Calculated properties

Crystal & Case & Theory & Remark & Segregation energy from substitutional solution in the NiSi bulk (negative when the solute is bound) [eV] \\
\hline
P on the Ni site at the (101) twin boundary in MnP-type NiSi & most open Ni substitutional site, solute coverage 1/1.01 nm⁻² & r²SCAN & not checked against measurements; the solute relaxes over 1 Å off that site & -1.97 \\